DFT results

## amorphous HfO2 with 6.7 OH per nm², reaction C7H8N* + H* → toluidine at a full inhibitor layer of p-toluidine (bound by toluidine + OH* → C7H8N* + H2O; 4.2 per nm²), 1.19 nm² cell
transition-state theory on rev-vdW-DF2//r2SCAN+rVV10 results
remark: r2SCAN+rVV10 missed its lab check on layers' densities and losses; one patch of a glass that a learned potential made
log10 of the net rate per site in s⁻¹, ignoring competing reactions (150 °C): 4.8
log10 of the net rate per site in s⁻¹, ignoring competing reactions (250 °C): 7.4
log10 of the net rate per site in s⁻¹, ignoring competing reactions (350 °C): 8.8
log10 of the net rate per site in s⁻¹, ignoring competing reactions (450 °C): 9.4